DFT results

## SnSi$_3$C$_2$Ge$_2$ (P3m1)
PBE results
remark: doubtful: it includes the strain energy of another functional's geometry
heat of formation: 0.48 eV atom⁻¹

## TaNbCN (P3m1)
PBEsol results
heat of formation: -0.97 eV atom⁻¹

## Ti-Ta compound TiTa (Cmmm)
SCAN results
remark: doubtful: it includes the strain energy of another functional's geometry
heat of formation: 0.05 eV atom⁻¹

## 3C-gallium phosphide
SCAN results
heat of formation: -0.46 eV atom⁻¹
experimental value: formation enthalpy = -100.2 kJ/mol (zincblende, 298 K)

## titanium aluminum carbide (Ti$_3$Al$_3$C$_5$) (P6$_3$/mmc)
SevenNet-0 (machine-learned potential) results
heat of formation: -0.58 eV atom⁻¹

## TaSnS$_3$Se (P3m1)
PBE+D3(BJ) results
heat of formation: -0.62 eV atom⁻¹

## SnHgSeTe (R3m)
LDA results
heat of formation: -0.28 eV atom⁻¹

## BeSc$_2$P$_2$Se (P$\bar{6}$m2)
PBEsol results
heat of formation: -0.89 eV atom⁻¹